{"compound": "BiZrSc", "space_group": "P4/nmm", "method": "r2SCAN", "bulk modulus [GPa]": 81}